DFT results

gaseous IrOI, name: iodooxoiridium by B2GP-PLYP-D3(BJ)//ωB97X-D3(BJ) (remark: not checked against measurements; a ground state's spin is unsure; spin-contaminated; probably a little low, as the bonds to iodine come out too short) => vertical electron affinity (VEA) 2.42 eV, negative-ion vertical detachment energy 2.65 eV